Computed values

Formula, System, Functional, Remark, "Reaction energy E_rxn, non-interacting separate adsorbates [eV]"
the reaction Al(CH3)3* → Al(CH3)2* + CH3* on Al-terminated RuAl(100) precovered with 13.0 F per nm², 1.07 nm² cell, RPBE//rev-vdW-DF2, "this method puts whole depositions too far uphill; the surface itself rearranges; the layer rearranges into a higher form than its reference, and a lower one may exist", -0.80
the reaction AlH3I* → AlH3* + I* on Al/Cu-terminated θ-CuAl2(101), -, optB88-vdW//rev-vdW-DF2, this method puts whole depositions too far uphill, -0.34